Simulation summary

a-In–Ga–Zn–O with cation ratio In:Ga:Zn = 3:1:2, 17 O atoms (those within 4 Å of the defect) at an O vacancy holding two H (charge 0; as two H on metals; the missing O was bonded to 1 In, 1 Ga and 2 Zn; nearest metals Zn at 1.9 Å, Ga at 1.9 Å, Zn at 2.2 Å, In at 2.8 Å and Ga at 3.4 Å); DFT-r2SCAN (remark: not checked against measurements; a learned potential made the glass); initial-state contribution to the mean oxygen 1s binding-energy shift from the same atoms in the absence of the defect: -0.30 eV
a-In-Zn-O (cation ratio In:Zn = 1:1), 11 O atoms (those within 4 Å of the defect) at an O vacancy (charge 0; the missing O was bonded to 4 In; nearest metals In at 1.9 Å, In at 2.1 Å, In at 2.2 Å, In at 2.4 Å and Zn at 3.5 Å); DFT-r2SCAN (remark: not checked against measurements; a learned potential made the glass; it may ionize in a larger cell); initial-state contribution to the mean oxygen 1s binding-energy shift from the same atoms in the absence of the defect: 0.07 eV
a-InGaZnO₄, 12 O atoms (those within 4 Å of the defect) at interstitial H (charge -1; as H on metal; nearest metals Ga at 1.8 Å, In at 1.9 Å, Ga at 2.7 Å, Zn at 3.0 Å and In at 3.1 Å); DFT-r2SCAN (remark: not checked against measurements; a learned potential made the glass; usually not the lowest form at this charge; without the cell's charged background, about 0.2 eV higher per unit of positive charge); initial-state contribution to the mean oxygen 1s binding-energy shift from the same atoms in the absence of the defect: -0.17 eV
amorphous Al₂O₃ sandwiched between Mo(110) electrodes with 6.2 additional O atoms/nm², model's 8 O atoms bonded to four Al in the amorphous Al2O3 in a stack; PBEsol on r2SCAN geometries (remark: atoms' shifts narrowly missed their lab check; one small model of the interface; the stack has a lower, rebuilt form; the shift's zero is unsure by a few tenths of an eV); average initial-state O 1s binding energy minus the mean value in the amorphous Al₂O₃ layer 3–5.5 Å from the metal: 0.19 eV; min. initial-state O 1s BE shift vs. the mean BE in a-Al₂O₃, 3–5.5 Å from the metal: -0.44 eV; maximum initial-state O 1s core-level shift relative to the mean line in amorphous Al₂O₃ 3 to 5.5 Å from the metal: 1.11 eV
a-In–Ga–Zn–O with cation ratio In:Ga:Zn = 2:1:1, 12 O atoms (those within 4 Å of the defect) at an O vacancy (charge 0; the missing O was bonded to 1 In, 1 Ga and 2 Zn; nearest metals In at 1.5 Å, Ga at 1.8 Å, Zn at 1.8 Å, Zn at 2.8 Å and Ga at 3.7 Å); DFT-r2SCAN (remark: not checked against measurements; a learned potential made the glass); initial-state contribution to the mean oxygen 1s binding-energy shift from the same atoms in the absence of the defect: 0.05 eV
amorphous In-Zn oxide (In:Zn = 1:3), 12 O atoms (those within 4 Å of the defect) at an O vacancy (charge 0; the missing O was bonded to 3 In and 1 Zn; nearest metals In at 2.0 Å, In at 2.0 Å, In at 2.7 Å, Zn at 2.7 Å and Zn at 2.9 Å); DFT-r2SCAN (remark: not checked against measurements; a learned potential made the glass; it may ionize in a larger cell); initial-state contribution to the mean oxygen 1s binding-energy shift from the same atoms in the absence of the defect: 0.04 eV
a-In–Ga–Zn–O with cation ratio In:Ga:Zn = 2:1:2, 91 O atoms, quenched structure 3, no defects; DFT-r2SCAN (remark: not checked against measurements; a learned potential made the glass); average initial-state O 1s binding energy shift of the 4 atoms bonded to 2 Ga and 1 Zn, relative to the average over all O atoms: -0.21 eV; average initial-state O 1s binding energy shift of the 3 atoms bonded to 2 Ga and 2 Zn, relative to the average over all O atoms: 0.13 eV; average initial-state O 1s binding energy shift of the 5 atoms bonded to 1 Ga and 3 Zn, relative to the average over all O atoms: 0.27 eV; average initial-state O 1s binding energy shift of the 4 atoms bonded to 2 In and 1 Ga, relative to the average over all O atoms: -0.18 eV; average initial-state O 1s binding energy shift of the 11 atoms coordinated by 2 In, 1 Ga and 1 Zn relative to the overall O average: 0.24 eV; average initial-state O 1s binding energy shift of the 5 atoms bonded to 2 In and 1 Zn, relative to the average over all O atoms: -0.47 eV
a-In–Ga–Zn–O with cation ratio In:Ga:Zn = 2:3:1, 12 O atoms (those within 4 Å of the defect) at an O vacancy (charge +2; the missing O was bonded to 1 In and 2 Ga; nearest metals In at 2.1 Å, Ga at 2.3 Å, Ga at 2.5 Å, Ga at 2.6 Å and Ga at 3.5 Å); DFT-r2SCAN (remark: not checked against measurements; a learned potential made the glass; without the cell's charged background, about 0.2 eV higher per unit of positive charge); initial-state contribution to the mean oxygen 1s binding-energy shift from the same atoms in the absence of the defect: -0.11 eV
a-In–Ga–Zn–O with cation ratio In:Ga:Zn = 3:2:1, 13 O atoms (those within 4 Å of the defect) at an O vacancy holding one H (charge -1; as H on metal; the missing O was bonded to 2 In and 1 Zn; nearest metals In at 2.0 Å, Zn at 2.3 Å, In at 2.5 Å, Ga at 2.8 Å and Ga at 3.4 Å); DFT-r2SCAN (remark: not checked against measurements; a learned potential made the glass; it may ionize in a larger cell; metals trap two of the electrons, and in HSE06 such forms are almost never as stable as charge +1; without the cell's charged background, about 0.2 eV higher per unit of positive charge); initial-state contribution to the mean oxygen 1s binding-energy shift from the same atoms in the absence of the defect: 0.09 eV
a-In-Ga-O (cation ratio In:Ga = 1:1), 10 O atoms (those within 4 Å of the defect) at an O vacancy (charge +2; the missing O was bonded to 4 In; nearest metals In at 2.1 Å, In at 2.2 Å, In at 2.5 Å, In at 2.7 Å and Ga at 3.7 Å); DFT-r2SCAN (remark: not checked against measurements; a learned potential made the glass; without the cell's charged background, about 0.2 eV higher per unit of positive charge); initial-state contribution to the mean oxygen 1s binding-energy shift from the same atoms in the absence of the defect: -0.03 eV
HfO₂/SiO₂ on strained Si₀.₇₅Ge₀.₂₅(001) lattice-matched in plane to Si, model's 24 O atoms bonded to two Si in the amorphous SiO2 on the channel's upper face in a stack; PBEsol on HSE06 geometries (remark: atoms' shifts narrowly missed their lab check; one small model of the interface; the alloy is an ordered stand-in); mean initial-state O 1s chemical shift referenced to the average binding energy in the interior of the amorphous SiO₂ on the upper channel surface: -0.01 eV; lowest initial-state O 1s XPS shift from the average binding energy inside the amorphous SiO₂ on the top side of the channel: -0.24 eV; maximum initial-state O 1s core-level shift relative to the mean line inside the amorphous SiO₂ on the upper face of the channel: 0.40 eV
a-In-Ga-O (cation ratio In:Ga = 1:5), 11 O atoms (those within 4 Å of the defect) at an O vacancy holding one H (charge -1; as H on metal; the missing O was bonded to 3 Ga; nearest metals Ga at 1.8 Å, Ga at 1.9 Å, Ga at 2.2 Å, Ga at 3.3 Å and Ga at 3.9 Å); DFT-r2SCAN (remark: not checked against measurements; a learned potential made the glass; metals trap two of the electrons, and in HSE06 such forms are almost never as stable as charge +1; without the cell's charged background, about 0.2 eV higher per unit of positive charge); initial-state contribution to the mean oxygen 1s binding-energy shift from the same atoms in the absence of the defect: 0.08 eV
a-In-Ga-O (cation ratio In:Ga = 3:1), 10 non-hydroxyl O atoms (those within 4 Å of the defect) at interstitial H (charge -1; as a hydroxyl; nearest metals In at 2.6 Å, In at 2.6 Å, In at 3.2 Å, Ga at 3.2 Å and In at 3.3 Å); DFT-r2SCAN (remark: not checked against measurements; a learned potential made the glass; it may ionize in a larger cell; metals trap two of the electrons, and in HSE06 such forms are almost never as stable as charge +1; without the cell's charged background, about 0.2 eV higher per unit of positive charge); initial-state contribution to the mean oxygen 1s binding-energy shift from the same atoms in the absence of the defect: -0.04 eV
a-In-Ga-O (cation ratio In:Ga = 1:2), 12 O atoms (those within 4 Å of the defect) at an O vacancy (charge 0; the missing O was bonded to 4 In; nearest metals In at 1.9 Å, In at 2.1 Å, In at 2.2 Å, Ga at 3.3 Å and In at 3.6 Å); DFT-r2SCAN (remark: not checked against measurements; a learned potential made the glass); initial-state contribution to the mean oxygen 1s binding-energy shift from the same atoms in the absence of the defect: -0.09 eV
amorphous In-Ga-Zn oxide (In:Ga:Zn = 10:1:1), 13 O atoms (those within 4 Å of the defect) at an O vacancy (charge +2; the missing O was bonded to 4 In; nearest metals In at 2.3 Å, In at 2.4 Å, In at 2.4 Å, In at 2.8 Å and In at 3.4 Å); DFT-r2SCAN (remark: not checked against measurements; a learned potential made the glass; without the cell's charged background, about 0.2 eV higher per unit of positive charge); initial-state contribution to the mean oxygen 1s binding-energy shift from the same atoms in the absence of the defect: 0.18 eV
a-In–Ga–Zn–O with cation ratio In:Ga:Zn = 1:1:2, 13 non-hydroxyl O atoms (those within 4 Å of the defect) at interstitial H (charge +1; as a hydroxyl; nearest metals Ga at 2.4 Å, Zn at 2.5 Å, Zn at 2.6 Å, Zn at 2.8 Å and Ga at 2.9 Å); DFT-r2SCAN (remark: not checked against measurements; a learned potential made the glass; without the cell's charged background, about 0.2 eV higher per unit of positive charge); initial-state contribution to the mean oxygen 1s binding-energy shift from the same atoms in the absence of the defect: 0.08 eV
a-In–Ga–Zn–O with cation ratio In:Ga:Zn = 4:2:3, 14 O atoms (those within 4 Å of the defect) at an O vacancy holding one H (charge -1; as H on metal; the missing O was bonded to 2 In and 1 Ga; nearest metals In at 1.9 Å, In at 2.1 Å, Ga at 2.9 Å, In at 3.1 Å and Ga at 3.2 Å); DFT-r2SCAN (remark: not checked against measurements; a learned potential made the glass; it may ionize in a larger cell; metals trap two of the electrons, and in HSE06 such forms are almost never as stable as charge +1; includes a lasting rearrangement of the glass; without the cell's charged background, about 0.2 eV higher per unit of positive charge); initial-state contribution to the mean oxygen 1s binding-energy shift from the same atoms in the absence of the defect: -0.04 eV
a-In–Ga–Zn–O with cation ratio In:Ga:Zn = 1:2:1, 12 O atoms (those within 4 Å of the defect) at interstitial H (charge -1; as H on metal; nearest metals Zn at 1.6 Å, In at 1.9 Å, Ga at 2.8 Å, In at 2.9 Å and In at 2.9 Å); DFT-r2SCAN (remark: not checked against measurements; a learned potential made the glass; usually not the lowest form at this charge; without the cell's charged background, about 0.2 eV higher per unit of positive charge); initial-state contribution to the mean oxygen 1s binding-energy shift from the same atoms in the absence of the defect: -0.17 eV
amorphous Ga2O3, 12 O atoms (those within 4 Å of the defect) at an O vacancy holding one H (charge +1; as H on metal; the missing O was bonded to 3 Ga; nearest metals Ga at 1.8 Å, Ga at 1.8 Å, Ga at 2.6 Å, Ga at 3.1 Å and Ga at 3.4 Å); DFT-r2SCAN (remark: not checked against measurements; a learned potential made the glass; without the cell's charged background, about 0.2 eV higher per unit of positive charge); initial-state contribution to the mean oxygen 1s binding-energy shift from the same atoms in the absence of the defect: 0.20 eV
amorphous In-Ga-Zn oxide (In:Ga:Zn = 2:1:3), 12 O atoms (those within 4 Å of the defect) at interstitial H (charge -1; as H on metal; nearest metals Ga at 1.7 Å, Zn at 2.0 Å, Zn at 2.4 Å, Zn at 2.8 Å and Zn at 3.2 Å); DFT-r2SCAN (remark: not checked against measurements; a learned potential made the glass; usually not the lowest form at this charge; without the cell's charged background, about 0.2 eV higher per unit of positive charge); initial-state contribution to the mean oxygen 1s binding-energy shift from the same atoms in the absence of the defect: -0.11 eV
amorphous Hf₀.₅Zr₀.₅O₂/amorphous SiO₂ heterostructure, model's 4 O atoms bonded to one Si and one Zr in the amorphous SiO2 in a stack; PBEsol on HSE06 geometries (remark: atoms' shifts narrowly missed their lab check; one small model of the interface; includes this model's interface dipole); average initial-state O 1s core-level shift relative to the mean binding energy inside the amorphous Hf₀.₅Zr₀.₅O₂: -0.36 eV; initial-state O 1s XPS shift (minimum, referenced to the average peak position inside the amorphous Hf₀.₅Zr₀.₅O₂ film): -0.61 eV; highest initial-state O 1s CLS from the average line in the interior of the amorphous Hf₀.₅Zr₀.₅O₂: 0.07 eV
a-In–Ga–Zn–O with cation ratio In:Ga:Zn = 1:3:2, 11 O atoms (those within 4 Å of the defect) at an O vacancy (charge +2; the missing O was bonded to 3 Ga; nearest metals Ga at 1.7 Å, Ga at 1.9 Å, Zn at 3.1 Å, Zn at 3.3 Å and Ga at 3.4 Å); DFT-r2SCAN (remark: not checked against measurements; a learned potential made the glass; includes a lasting rearrangement of the glass; without the cell's charged background, about 0.2 eV higher per unit of positive charge); initial-state contribution to the mean oxygen 1s binding-energy shift from the same atoms in the absence of the defect: -0.01 eV
orthorhombic HfO₂(100)/amorphous Al₂O₃ stack, model's 8 O atoms bonded to two Al and one Hf in the amorphous Al2O3 in a stack; PBEsol on HSE06 geometries (remark: atoms' shifts narrowly missed their lab check; one small model of the interface; the band offset between the layers probably has the wrong sign); mean initial-state O 1s binding-energy shift (relative to the mean line inside the orthorhombic HfO2): -0.41 eV; lowest initial-state O 1s binding-energy shift (relative to the mean line inside the orthorhombic HfO2): -0.85 eV; highest initial-state O 1s binding-energy shift (relative to the mean line inside the orthorhombic HfO2): -0.06 eV
Al₂O₃ (amorphous) on (112̄0) ZnO, model's 2 O atoms bonded to two Al in the amorphous Al2O3 in a stack; PBEsol on HSE06 geometries (remark: atoms' shifts narrowly missed their lab check; one small model of the interface; includes this model's interface dipole); ⟨ΔEB⟩ of O 1s (initial state, zero at the mean line inside the ZnO): -1.81 eV; min ΔEB(O 1s, initial state) relative to the ZnO interior mean: -1.83 eV; maximum oxygen 1s binding-energy shift neglecting final-state relaxation, relative to the ZnO-interior mean: -1.80 eV